Simulation summary

orthorhombic O4 Rb2 Ru1(010) surface (Pnma, #62), terminated by O over Rb2RuO2 by r2SCAN meta-GGA → surface energy σ 0.26 J/m²
CePdIn4 (Cmcm), (112) surface, ending in In over Pd and CeIn2 by r2SCAN meta-GGA → surface energy σ 0.81 J/m²
stannite-type Ag2ZnSnS4(001) surface, terminated by half a plane of Ag over 2 S by r2SCAN meta-GGA → surface energy σ 0.38 J/m²
TlGaI4 (P21/c), (001) surface, ending in I over I by r2SCAN+rVV10 → surface energy σ 0.17 J/m²
orthorhombic Ca4 Mn2 O7(100) surface (Cmce, #64), terminated by 2 O over 2 Ca by r2SCAN+U → surface energy σ 0.91 J/m²
hP12-WB2 (P63/mmc), (10-10) surface, ending in half a plane of B over W2B3 by r2SCAN meta-GGA → surface energy σ 2.85 J/m²
monoclinic Cu1 Ga3 Yb1(10-2) surface (C2/m, #12), terminated by Cu1 Ga3 Yb1 over Cu1 Ga3 Yb1 by r2SCAN meta-GGA → surface energy σ 1.13 J/m²
TiNb3O6 (R-3), (21-34) surface, ending in TiNb3O6 over TiNb3O6 by r2SCAN+U → surface energy σ 1.42 J/m²